Computed values

Calculations on an ordered substitutional alloy with C occupying 1/8 of the Ga sites in GaAs (gallium(III) arsenide) (space group No. 216) (neutral Ga7CAs8 supercell, space group F-43m, uniaxial tension along [111], all other stress components relaxed) with DFT-r2SCAN (remark: run without spin, though a magnetic state lies lower at the highest stress) yield a transverse strain along [1-10] at 1% tensile strain of -0.2 %, a transverse strain along [1-10] at 2.5% tensile strain of -0.5 %, a transverse strain along [1-10] at 5% tensile strain of -1.0 %, a transverse strain along [1-10] at 6.2% tensile strain of -1.3 %, a transverse strain along [1-10] at 7.5% tensile strain of -1.5 % and a transverse strain along [1-10] at 10% tensile strain of -1.8 %.
Calculations on Al (aluminum) (space group No. 225) (uniaxial tension along [100] superimposed on a constant hydrostatic tensile stress of 2 GPa, other stress components relaxed, stress and strain relative to the hydrostatic state) with DFT-r2SCAN yield a transverse strain along [010] at 1% tensile strain of -0.3 %, a transverse strain along [010] at 2.5% tensile strain of -0.7 %, a transverse strain along [010] at 5% tensile strain of -1.4 %, a transverse strain along [010] at 7.5% tensile strain of -1.9 %, a transverse strain along [010] at 10% tensile strain of -2.3 % and a transverse strain along [010] at 12.5% tensile strain of -2.7 %.
With DFT-r2SCAN, we obtain for Si (silicon) (space group No. 227) (uniaxial tension along [111] superimposed on a constant hydrostatic tensile stress of 2 GPa, other stress components relaxed, stress and strain relative to the hydrostatic state) a transverse strain along [1-10] at 15% tensile strain of -1.2 %, a transverse strain along [1-10] at 17.5% tensile strain of -1.2 % and a transverse strain along [1-10] at 20% tensile strain of -1.3 %.
Calculations on TaN (tantalum mononitride) (space group No. 187) (structure type WC, compressive load ∥ [10-10], other σij = 0) with DFT-r2SCAN yield an ε_trans (⊥ load, ⊥ [-12-10]) at ε_axial = −0.8% of 0.1 %, an ε_trans (⊥ load, ⊥ [-12-10]) at ε_axial = −2% of 0.3 %, an ε_trans (⊥ load, ⊥ [-12-10]) at ε_axial = −4% of 0.5 %, an ε_trans (⊥ load, ⊥ [-12-10]) at ε_axial = −6% of 0.8 %, an ε_trans (⊥ load, ⊥ [-12-10]) at ε_axial = −8% of 1.1 % and an ε_trans (⊥ load, ⊥ [-12-10]) at ε_axial = −10% of 1.3 %.
With DFT-r2SCAN, we obtain for Ge (space group Fd-3m) (under a constant hydrostatic tension of 2 GPa, in tension along [100], other stresses relaxed, stress and strain counted from the hydrostatic state) a transverse strain along [010] at 30% tensile strain of -4.0 % and a transverse strain along [010] at 32.5% tensile strain of -5.0 %.
Calculations on Al2O3 (space group R-3c) (corundum-type structure, in tension along [2-1-10], other stresses relaxed) with DFT-r2SCAN yield an ε_trans (⊥ load, ⊥ [01-10]) at ε_axial = +1% of -0.2 %, an ε_trans (⊥ load, ⊥ [01-10]) at ε_axial = +2.5% of -0.4 %, an ε_trans (⊥ load, ⊥ [01-10]) at ε_axial = +5% of -0.7 %, an ε_trans (⊥ load, ⊥ [01-10]) at ε_axial = +7.5% of -1.1 %, an ε_trans (⊥ load, ⊥ [01-10]) at ε_axial = +10% of -1.3 % and an ε_trans (⊥ load, ⊥ [01-10]) at ε_axial = +12.5% of -1.5 %.
With DFT-r2SCAN, we obtain for NiAl (nickel monoaluminide) (space group No. 221) (under [111] uniaxial compressive stress) an ε_trans (⊥ load, ⊥ [1-10]) at ε_axial = −0.8% of 0.2 %, an ε_trans (⊥ load, ⊥ [1-10]) at ε_axial = −2% of 0.4 %, an ε_trans (⊥ load, ⊥ [1-10]) at ε_axial = −4% of 0.8 %, an ε_trans (⊥ load, ⊥ [1-10]) at ε_axial = −6% of 1.2 %, an ε_trans (⊥ load, ⊥ [1-10]) at ε_axial = −8% of 1.6 % and an ε_trans (⊥ load, ⊥ [1-10]) at ε_axial = −10% of 2.0 %.
With DFT-r2SCAN, we obtain for Ru (ruthenium metal) (space group No. 194) (pulled along [0001] under a steady isostatic pressure of 4 GPa, otherwise free to deform, stress and strain zeroed after pressurization) (remark: past the first instability in r2SCAN) a transverse strain along [2-1-10] at 10% tensile strain of -1.7 %, a transverse strain along [2-1-10] at 12.5% tensile strain of -2.0 %, a transverse strain along [2-1-10] at 15% tensile strain of -2.4 %, a transverse strain along [2-1-10] at 17.5% tensile strain of -2.9 %, a transverse strain along [2-1-10] at 20% tensile strain of -3.3 % and a transverse strain along [2-1-10] at 22.5% tensile strain of -3.7 %.
With DFT-r2SCAN, we obtain for CoSi2 (space group Fm-3m) (fluorite-type structure, in compression along [110], other stresses relaxed) (remark: past the first instability in r2SCAN) an ε_trans (⊥ load, ⊥ [001]) at ε_axial = −14% of 3.3 %, an ε_trans (⊥ load, ⊥ [001]) at ε_axial = −16% of 4.0 %, an ε_trans (⊥ load, ⊥ [001]) at ε_axial = −18% of 4.9 %, an ε_trans (⊥ load, ⊥ [001]) at ε_axial = −20% of 5.7 %, an ε_trans (⊥ load, ⊥ [001]) at ε_axial = −21% of 6.5 % and an ε_trans (⊥ load, ⊥ [001]) at ε_axial = −22% of 7.6 %.
Calculations on Ir (iridium) (space group No. 225) (pulled along [111] under a steady isostatic pressure of 4 GPa, otherwise free to deform, stress and strain zeroed after pressurization) with DFT-r2SCAN yield a transverse strain along [1-10] at 1% tensile strain of -0.2 %, a transverse strain along [1-10] at 2.5% tensile strain of -0.5 %, a transverse strain along [1-10] at 5% tensile strain of -0.9 % and a transverse strain along [1-10] at 7.5% tensile strain of -1.2 %.
With DFT-r2SCAN, we obtain for Cu (copper) (space group No. 225) (pulled along [100] under a steady isostatic pressure of 4 GPa, otherwise free to deform, stress and strain zeroed after pressurization) (remark: past the first instability in r2SCAN) a transverse strain along [010] at 25% tensile strain of -5.7 %, a transverse strain along [010] at 27.5% tensile strain of -6.0 %, a transverse strain along [010] at 30% tensile strain of -6.2 %, a transverse strain along [010] at 32.5% tensile strain of -6.4 %, a transverse strain along [010] at 35% tensile strain of -6.5 % and a transverse strain along [010] at 37.5% tensile strain of -6.6 %.
Calculations on Mo (molybdenum) (space group No. 229) (stretched along [110], otherwise unconstrained) with DFT-r2SCAN yield an ε_trans (⊥ load, ⊥ [001]) at ε_axial = +1% of -0.5 %, an ε_trans (⊥ load, ⊥ [001]) at ε_axial = +2.5% of -1.1 %, an ε_trans (⊥ load, ⊥ [001]) at ε_axial = +5% of -2.0 %, an ε_trans (⊥ load, ⊥ [001]) at ε_axial = +7.5% of -2.9 %, an ε_trans (⊥ load, ⊥ [001]) at ε_axial = +10% of -3.7 % and an ε_trans (⊥ load, ⊥ [001]) at ε_axial = +12.5% of -4.4 %.
Calculations on Ta (tantalum metal) (space group No. 229) (stretched along [221], otherwise unconstrained) with DFT-r2SCAN yield an ε_trans (⊥ load, ⊥ [1-10]) at ε_axial = +1% of -0.4 %, an ε_trans (⊥ load, ⊥ [1-10]) at ε_axial = +2.5% of -1.0 %, an ε_trans (⊥ load, ⊥ [1-10]) at ε_axial = +5% of -2.0 %, an ε_trans (⊥ load, ⊥ [1-10]) at ε_axial = +7.5% of -3.2 %, an ε_trans (⊥ load, ⊥ [1-10]) at ε_axial = +10% of -5.2 % and an ε_trans (⊥ load, ⊥ [1-10]) at ε_axial = +12.5% of -5.8 %.
With DFT-r2SCAN, we obtain for an ordered substitutional alloy with Al occupying 1/4 of the Ga sites in GaN (gallium(III) nitride) (space group No. 186) (wurtzite, charge-neutral Ga3AlN4 supercell, space group P3m1, Al occupying entire (0001) planes, uniaxial tension along [0001], other stress components relaxed) a transverse strain along [2-1-10] at 14% tensile strain of -1.3 %, a transverse strain along [2-1-10] at 14.5% tensile strain of -1.2 %, a transverse strain along [2-1-10] at 15% tensile strain of -1.2 %, a transverse strain along [2-1-10] at 15.6% tensile strain of -1.2 %, a transverse strain along [2-1-10] at 16.2% tensile strain of -1.1 % and a transverse strain along [2-1-10] at 17.5% tensile strain of -0.9 %.
Calculations on SiO2 (silicon dioxide) (space group No. 152) (α-quartz phase, under uniaxial compressive stress along [10-10]) with DFT-r2SCAN yield an ε_trans along [-12-10] at ε_axial = −12% of 2.0 %, an ε_trans along [-12-10] at ε_axial = −14% of 2.4 %, an ε_trans along [-12-10] at ε_axial = −16% of 2.8 %, an ε_trans along [-12-10] at ε_axial = −18% of 3.2 %, an ε_trans along [-12-10] at ε_axial = −20% of 3.6 % and an ε_trans along [-12-10] at ε_axial = −22% of 4.2 %.
With DFT-r2SCAN, we obtain for TiN (titanium mononitride) (space group No. 225) (stretched along [221], otherwise unconstrained) an ε_trans (⊥ load, ⊥ [1-10]) at ε_axial = +1% of -0.2 %, an ε_trans (⊥ load, ⊥ [1-10]) at ε_axial = +2.5% of -0.4 %, an ε_trans (⊥ load, ⊥ [1-10]) at ε_axial = +5% of -0.9 %, an ε_trans (⊥ load, ⊥ [1-10]) at ε_axial = +7.5% of -1.4 %, an ε_trans (⊥ load, ⊥ [1-10]) at ε_axial = +10% of -1.9 % and an ε_trans (⊥ load, ⊥ [1-10]) at ε_axial = +12.5% of -2.3 %.
With DFT-r2SCAN, we obtain for HfO2 (hafnium dioxide) (space group No. 14) (baddeleyite, a < b < c, β = 100°, uniaxial tensile stress along [101]) a transverse strain along [010] at 1% tensile strain of -0.3 %, a transverse strain along [010] at 2.5% tensile strain of -0.7 %, a transverse strain along [010] at 3.8% tensile strain of -1.2 %, a transverse strain along [010] at 4.4% tensile strain of -1.4 %, a transverse strain along [010] at 5% tensile strain of -1.6 % and a transverse strain along [010] at 5.6% tensile strain of -1.8 %.
With DFT-r2SCAN, we obtain for ZnO (space group P63mc) (wurtzite structure, in tension along [0001], other stresses relaxed) an ε_trans (⊥ load, ⊥ [2-1-10]) at ε_axial = +15% of -3.8 %, an ε_trans (⊥ load, ⊥ [2-1-10]) at ε_axial = +16.6% of -3.7 %, an ε_trans (⊥ load, ⊥ [2-1-10]) at ε_axial = +17.5% of -3.4 %, an ε_trans (⊥ load, ⊥ [2-1-10]) at ε_axial = +18.1% of -3.3 %, an ε_trans (⊥ load, ⊥ [2-1-10]) at ε_axial = +18.8% of -2.6 % and an ε_trans (⊥ load, ⊥ [2-1-10]) at ε_axial = +20% of 0.9 %.
Calculations on RuAl (ruthenium aluminide) (space group No. 221) (stretched along [110], otherwise unconstrained) with DFT-r2SCAN (remark: run without spin, though a magnetic state lies lower at the highest stress) yield a transverse strain along [001] at 1% tensile strain of -0.4 %, a transverse strain along [001] at 2.5% tensile strain of -0.9 %, a transverse strain along [001] at 5% tensile strain of -1.7 %, a transverse strain along [001] at 7.5% tensile strain of -2.3 %, a transverse strain along [001] at 10% tensile strain of -2.7 % and a transverse strain along [001] at 12.5% tensile strain of -3.0 %.
With DFT-r2SCAN, we obtain for BaTiO3 (barium titanium oxide) (space group No. 99) (tetragonal perovskite structure, in tension along [001], other stresses relaxed) (remark: in r2SCAN the structure is unstable, or nearly so, even before it's strained) an ε_trans (⊥ load, ⊥ [100]) at ε_axial = +1% of -0.2 %, an ε_trans (⊥ load, ⊥ [100]) at ε_axial = +2.5% of -0.5 %, an ε_trans (⊥ load, ⊥ [100]) at ε_axial = +5% of -1.0 %, an ε_trans (⊥ load, ⊥ [100]) at ε_axial = +7.5% of -1.5 %, an ε_trans (⊥ load, ⊥ [100]) at ε_axial = +8.1% of -1.6 % and an ε_trans (⊥ load, ⊥ [100]) at ε_axial = +8.8% of -1.7 %.
Calculations on SiC (silicon carbide) (space group No. 186) (4H polytype, [0001] uniaxial tension, all other stress components zero) with DFT-r2SCAN yield an ε_trans (⊥ load, ⊥ [2-1-10]) at ε_axial = +15% of -0.4 %, an ε_trans (⊥ load, ⊥ [2-1-10]) at ε_axial = +16.2% of -0.4 % and an ε_trans (⊥ load, ⊥ [2-1-10]) at ε_axial = +17.5% of -0.3 %.
With DFT-r2SCAN, we obtain for AlN (aluminum nitride) (space group No. 186) (B4 phase, fixed isotropic pressure 4 GPa, tensile axis [2-1-10], all other stresses relaxed, hydrostatic state as the reference for stress and strain) a transverse strain along [0001] at 1% tensile strain of -0.2 %, a transverse strain along [0001] at 2.5% tensile strain of -0.5 %, a transverse strain along [0001] at 5% tensile strain of -1.2 %, a transverse strain along [0001] at 7.5% tensile strain of -1.9 %, a transverse strain along [0001] at 10% tensile strain of -2.7 % and a transverse strain along [0001] at 12.5% tensile strain of -3.6 %.
Calculations on MgO (magnesia) (space group No. 225) (stretched along [111], otherwise unconstrained) with DFT-r2SCAN (remark: past the first instability in r2SCAN) yield an ε_trans (⊥ load, ⊥ [1-10]) at ε_axial = +32.5% of 1.2 %, an ε_trans (⊥ load, ⊥ [1-10]) at ε_axial = +35% of 1.6 %, an ε_trans (⊥ load, ⊥ [1-10]) at ε_axial = +37.5% of 2.0 %, an ε_trans (⊥ load, ⊥ [1-10]) at ε_axial = +40% of 2.5 %, an ε_trans (⊥ load, ⊥ [1-10]) at ε_axial = +42.5% of 2.9 % and an ε_trans (⊥ load, ⊥ [1-10]) at ε_axial = +45% of 3.3 %.
Calculations on PtAl2 (platinum dialuminide) (space group No. 225) (CaF2 prototype, tensile axis ∥ [100], all other σij = 0) with DFT-r2SCAN (remark: past the first instability in r2SCAN) yield a transverse strain along [010] at 40% tensile strain of -10.8 %, a transverse strain along [010] at 42.5% tensile strain of -11.1 %, a transverse strain along [010] at 45% tensile strain of -11.4 %, a transverse strain along [010] at 47.5% tensile strain of -11.7 %, a transverse strain along [010] at 50% tensile strain of -11.9 % and a transverse strain along [010] at 52.5% tensile strain of -12.2 %.